Within r²SCAN, F migration by the interstitial mechanism in Ti2CN (space group I41/amd) (at rest F takes a site of N and pushes that atom out, at the highest saddle for diffusion in three dimensions, F next to 3 Ti and 2 N and 2 C, host N displaced off the lattice sites) (remark: rough, from a coarse k-mesh) is found to have a relaxation volume ΔV_rel of 14.8 Å^3.
Within rev-vdW-DF2//r²SCAN+rVV10, GaMe3 adsorbed on GaN(10-10), with one F on each top Ga and one H on each top N (coverage 1.01 per nm², reacted: split into GaC2H6F (with F from the surface, on F) and CH3 (on Ga), 1 Ga-C bond opened) (remark: not checked against measurements; other products may be lower) is found to have a reactive adsorption energy relative to the gas-phase molecule (negative = exothermic) of -1.56 eV.
Within HSE06 on r²SCAN geometries, AlAs:Si (F-43m, N_Si = 3.4×10²⁰ cm⁻³, 1.56% of Al sites) (periodic dopants in the neutral charge state, lattice vectors of the r2SCAN-relaxed undoped host, spin-orbit effects omitted) (remark: this method missed its lab check) is found to have a calculated energy gap change due to doping, between the band edges of host character of -0.033 eV.
A pair made of the Li interstitial and Si-site Mg (Liᵢ–Mg_Si) in alpha-quartz SiO₂ (space group P3₂21) (charge 0, spin 1/2, about C1 symmetry, nucleus: Mg with 4 O at 1.83 to 1.99 Å and 1 Li at 2.60 Å, part of the defect, 1.99 Å from the atom with the most spin) was studied in DD-PBE0 on HSE06 geometries, where its ²⁵Mg NQCC equals -16.6 MHz and its net spin within the atom's Voronoi cell equals -0.002 electrons.
The solute Pd on the (111) surface of Cu (space group Fm-3m) (unreconstructed, with the A step (close-packed, with a square microfacet), on the vicinal (557) surface with terraces 12.4 Å wide, one Pd per 7.6 Å of step, relative to Pd in place of a top-layer Cu atom in the terrace's middle) was studied in RPBE on rescaled PBEsol geometries (remark: not checked against measurements), where its substitutional site energy at a step-edge Cu position equals 0.04 eV, its E_site (solute replacing top-layer Cu at the step foot) equals -0.03 eV, its site energy E_site as an adatom attached to the step edge (bulk reference for the extra host Cu atom) equals 0.35 eV and its relative energy of the adatom-on-terrace configuration (additional Cu atom taken at the bulk energy per atom) equals 1.03 eV.
Within ωB97M-V//r²SCAN+rVV10, atomic N adsorbed on bare zinc-blende ZnS(110) (coverage 0.82 per nm²) (remark: the same calculation in r2SCAN+rVV10 missed its lab check; a bond of the surface opens) is found to have an adsorption energy (negative if bound) of -2.00 eV and an adsorption energy relative to ½ N₂ of 3.00 eV.
Within optB88-vdW//rev-vdW-DF2, (CH₃)₂NNH₂(ads) → CH₃N(CH₂)NH₂(ads) + H(ads) on acetylacetonate-covered Ru(0001) (2.5 ligands/nm²) (1.59 nm² cell, acac: acetylacetonate) (remark: the same calculation in rev-vdW-DF2 missed its lab check on clean surfaces' barriers; any barrier to entering the layer is left out) is found to have an ETS relative to the gas-phase reactant of -0.76 eV.
An O atom (bonded to 1 Ga and 2 Zn; 3.42 Å from the defect) at an O vacancy (charge +2; the missing O was bonded to 1 Ga and 3 Zn; nearest metals Ga at 2.2 Å, Zn at 2.7 Å, Zn at 2.8 Å, Zn at 2.8 Å and Zn at 3.1 Å) in amorphous Ga-Zn-O with Ga:Zn = 1:1 was studied in LAK on r²SCAN geometries (remark: such values missed their lab check; a learned potential made the glass; includes a lasting rearrangement of the glass), where its C_Q(¹⁷O) equals 3.40 MHz.
N on O's site with added H near the interface of amorphous HfO2 on amorphous In3GaZn2O8 (0.5 Å into the amorphous In3GaZn2O8 from interface 1) was studied in TASK (remark: one site in one model; shallow levels aren't counted; the passivant doesn't stay bonded at the defect; includes a wider rearrangement of the stack; a more oxidized form may be more stable), where its preferred charge state for a Fermi level at the valence band top of amorphous In₃GaZn₂O₈ equals 6 e and its q(EF = E_CBM), a-In₃GaZn₂O₈ equals 0.00 e.
gaseous BiPh2 (name: diphenylbismuth) was studied in binary-encounter-Bethe (BEB) theory on G0W0 levels//ωB97X-D3(BJ) (remark: not checked against measurements), where its peak position of the electron-impact ionization cross section equals 66 eV.
Within r²SCAN, an O atom (bonded to 2 In and 1 Zn; 3.62 Å from the defect) at interstitial H (charge +1; as a hydroxyl; nearest metals Ga at 2.3 Å, Zn at 2.3 Å, Zn at 2.7 Å, Ga at 2.8 Å and In at 3.0 Å) in low-density a-InGaZnO₄ (ρ = 5.53 g/cm³) (remark: such values missed their lab check; a learned potential made the glass) is found to have a C_Q(¹⁷O) of 5.85 MHz and an electric-field-gradient (EFG) asymmetry η of 0.82.
Within HSE06 ΔSCF, an O atom (bonded to 4 Hf at 2.18 to 2.23 Å; 3.1 Å from the defect's centre; 2.6 Å into the monoclinic HfO2 from the interface) at an O vacancy (charge 0; 0.8 Å into the monoclinic HfO2 from the interface) in a stack of monoclinic HfO2(001) on amorphous SiO2 (remark: atoms' shifts narrowly missed their lab check; one small model of the interface) is found to have an O 1s core-level shift relative to the same atom in the defect-free structure of 0.01 eV.
An As antisite on the B site (As_B) in zinc blende BAs (net spin moment: 1 μB for charge +1, 0 μB for charge 0) was studied in HSE06 + one-dimensional multiphonon theory (remark: from an extrapolated curve; other routes probably dominate; such values missed their lab check badly, and real capture can be far faster), where its direct multiphonon electron capture cross-section at room temperature, charge state +1 equals 2.2e-22 cm², its direct multiphonon electron capture cross-section at 150 K, charge state +1 equals 2.4e-23 cm², its direct multiphonon electron capture cross-section at 450 K, charge state +1 equals 1.7e-21 cm², its electron trapping coefficient at room temperature via direct multiphonon emission, trap charge state +1 prior to capture equals 4.3e-15 cm³/s and its Ea of the electron capture cross section around 300 K, defect initially in charge state +1 equals 0.12 eV.
A surface Hf atom (bonded to 5 O and H, and to C of the adsorbate; 0.8 Å below the adsorbate-free surface's top heavy atom) beside intact adsorbed GaMe3 on bare m-HfO₂(001) surface (coverage 0.95 × 10¹⁴ cm⁻²) was studied in PBEsol ΔSCF on r²SCAN+rVV10 geometries (remark: its lab check passed, but had no case like this; the surface is metastable, as it has a lower form; its calibration, in a metal, may not carry over; less sure for a transition metal in a compound), where its Hf 4f7/2 binding energy (referenced to the vacuum level of the adsorbate-free surface, calibrated to one measured line) equals 21.78 eV.
Within HSE06 ΔSCF on r²SCAN+rVV10 geometries, a C atom (bonded to H, 2 C and Hf; one of 5 alike) of intact adsorbed HfCp(NMe2)3 on bare (111) surface of cubic bixbyite In₂O₃ (coverage 0.56 × 10¹⁴ cm⁻²) (remark: its lab check passed, but had no case like this; at best metastable, as a reacted form is lower) is found to have a C 1s binding energy (referenced to the vacuum level of the adsorbate-free surface, calibrated to one measured line) of 290.04 eV.
Within harmonic transition-state theory on optB88-vdW//rev-vdW-DF2, the dissociation of adsorbed N₂H₄ into 2 adsorbed NH₂ on Mo(110) with 1.7 preadsorbed C₆H₆ per nm² (cell cross-section 1.75 nm^2) (remark: the same calculation in rev-vdW-DF2 missed its lab check on clean surfaces' barriers) is found to have a log10(kf/s⁻¹) at 200 °C of 12.2, a log10(kf/s⁻¹) at 300 °C of 12.4, a log10(kf/s⁻¹) at 400 °C of 12.6 and a base-10 logarithm of the per-site reverse rate constant in s⁻¹ at 300 °C and unit coverages of -13.5.
Within LAK on r²SCAN geometries, an O atom (bonded to 2 In and 1 Zn; 2.82 Å from the defect) at an O vacancy with one H 3.3 Å away (charge -1; as H on metal; the missing O was bonded to 2 Ga and 1 Zn; the metals nearest to the vacant site are Ga at 1.6 Å, In at 2.0 Å, Ga at 2.2 Å, Zn at 3.3 Å and In at 3.7 Å) in amorphous In-Ga-Zn oxide (In:Ga:Zn = 10:1:1) (remark: such values missed their lab check; a learned potential made the glass; it may ionize in a larger cell; metals trap two of the electrons, and in HSE06 such forms are almost never as stable as charge +1; includes a lasting rearrangement of the glass) is found to have a C_Q(¹⁷O) of -3.13 MHz.
A pair made of Al-site Zn and Al-site Si (Zn_Al–Si_Al) in α-Al₂O₃ (space group R-3c) (charge 0, atom: O with 1 Si at 1.82 Å, 2 Al at 1.84 to 1.88 Å and 1 Zn at 2.25 Å, 1.8 Å from the defect) was studied in r²SCAN ΔSCF (remark: such values missed their lab check), where its ΔEB(O 1s) relative to the perfect crystal equals -0.04 eV, its initial-state O 1s binding-energy shift with respect to the pristine crystal equals 0.09 eV and its final-state contribution to the O 1s core-level shift relative to the perfect crystal equals -0.13 eV.
polar orthorhombic (Pca21) HfO2 with La on 6.25% of the cation sites and compensating vacancies on 1.56% of the O sites ((111) film at -2% biaxial strain, one quasi-random Hf30La2O63 cell, uniform polarization reversal through the tetragonal structure) was studied in r²SCAN+rVV10, where its saddle-point volume per cation site equals 33.58 Å^3 and its calculated band gap (at the transition state) equals 4.15 eV.
An ordered monolayer of the carboxylic acid C9H18O2 (R-COOH → RCOO* + H*, R = octyl, H* on a surface anion) on uncoated beta-Ga₂O₃(010) (1-molecule cell, 1.46 molecules/nm²) was studied in optB88-vdW on rev-vdW-DF2 geometries (remark: this kind of calculation missed its lab check; such changes were mostly too negative), where its Φ_coated − Φ_uncoated (step in E_vac at zero band bending) equals -1.28 eV.
Within HSE06//r²SCAN+rVV10, the removal of one surface atom as CCl4(g) on hexagonal 4H-SiC(11-20), initially bare, with Cl adsorbed at 7.5 per nm² (1.07 nm^2 surface supercell) (remark: not checked against measurements; an upper bound) is found to have a removal energy of the most easily removed site found, with surface species providing any ligands of 7.87 eV.
Al(CH3CH(CH2)CH3)2F adsorbed on Al-terminated NiAl(100) was studied in rev-vdW-DF2 (remark: this method missed its lab check; some starts fell apart, so it may be short-lived), where its adsorption energy E_ads (negative = bound) equals -2.41 eV and its energy of formation from Al(s), CH₄(g), HF(g) and H₂(g) equals 1.39 eV.
SiH₃SiH₂* on NbSi₂(10-12) (Si-terminated) with 6.5 Br per nm² pre-adsorbed (cell cross-section 1.53 nm^2) was studied in r²SCAN+rVV10//rev-vdW-DF2 (remark: the same calculation in rev-vdW-DF2 missed its lab check on clean surfaces; the surface itself rearranges; the layer rearranges into a higher form than its reference, and a lower one may exist; an adsorbed state may be short-lived), where its formation energy with SiH₄(g) and H₂(g) as reference states equals -0.40 eV.
B trapped at a vacancy of Mo in Mo3Al (space group Pm-3n) (B next to 11 Mo and 1 Al, one Al atom moved from its own site to a site of Mo) was studied in r²SCAN (remark: not checked against measurements), where its interstitial B–vacancy binding energy without zero-point correction (positive = attractive) equals 3.25 eV and its binding energy Eb between the vacancy and the B interstitial (zero-point vibrations included, positive if binding is favourable) equals 3.32 eV.